DFT results

Formula & Symmetry & Case & Functional & Remark & Result \\
\hline
bare (001) surface of monoclinic WO$_{3}$ & - & etch step CHF3(g) → CHF2 (on 1 O) + F (on 1 W) (CHF3 breaking its C-F bond), cell area 1.08 nm² & transition-state theory on r2SCAN+rVV10 & not checked against measurements; a lower path may exist & log10 of the rate of crossing the barrier in s⁻¹ (from the gas at 1 Torr, per free site, 25 °C) -17.4; log10 of the rate of crossing the barrier in s⁻¹ (from the gas at 1 Torr, per free site, 250 °C) -9.5; log10 of the rate of crossing the barrier in s⁻¹ (from the gas at 1 Torr, per free site, 600 °C) -5.0; log10 of the rate constant of crossing the barrier in s⁻¹ (from the adsorbed state, 25 °C) -14.9; log10 of the rate constant of crossing the barrier in s⁻¹ (from the adsorbed state, 250 °C) -3.5; log10 of the rate constant of crossing the barrier in s⁻¹ (from the adsorbed state, 600 °C) 2.7 \\
aqueous hydrolysis of the germanium model compound Ge(OH)F$_{2}$-GeH$_{3}$ at the Ge-Ge bond & - & microsolvated by 3 additional waters, in pure water, associative channel & ωB97M-V/C-PCM//B3LYP-D4 & this method missed its lab check & Gibbs energy of the reactant complex relative to the separated reactants (25 °C) 27.2 kJ/mol; Gibbs energy of the first transition state relative to the separated reactants (Ge-O forms and H transfer, 25 °C) 52.7 kJ/mol; Gibbs energy of the first intermediate relative to the separated reactants (adduct, 25 °C) 28.2 kJ/mol; Gibbs energy of the second transition state relative to the separated reactants (Ge-Ge breaks, 25 °C) 185.5 kJ/mol; Gibbs energy of the second intermediate relative to the separated reactants (with the bond broken and a new group on the center, 25 °C) 179.9 kJ/mol; Gibbs energy of the product complex relative to the separated reactants (25 °C) 22.1 kJ/mol \\
W & Im-3m & ordered alloy with Si on 1 of 16 W sites, neutral W15Si cell of symmetry Pm-3m, in tension along [100], other stresses relaxed & r²SCAN & - & transverse strain (perpendicular to the load and to [010], at 14% tensile strain) -4.4 %; transverse strain (perpendicular to the load and to [010], at 15% tensile strain) -4.8 %; transverse strain (perpendicular to the load and to [010], at 16.2% tensile strain) -5.3 %; transverse strain (perpendicular to the load and to [010], at 17.5% tensile strain) -5.8 % \\
OH-terminated β-Ga$_{2}$O$_{3}$(010) with 5.8 terminal and 5.8 bridging hydroxyls per nm² & - & O atom (bonded to C, and to Ga of the surface; accepting an H bond from O) of intact adsorbed HCOOH, at a coverage of 0.73/nm² & HSE06 ΔSCF on r2SCAN+rVV10 geometries & not checked against measurements; partly dissociated, with a bond stretched by over 18%; at best metastable, as a reacted form is lower & core-level O 1s binding-energy shift (relative to O bonded to C in gaseous HCOOH) -1.08 eV \\